Calculated properties

[r2SCAN+rVV10] BiIr₂Te₃ [P-3m1]: density = 10.84 g/cm³, energy above competing phases = 71 meV/atom, cohesive energy = 4.41 eV/atom, states at Fermi level = 0.14 per eV per atom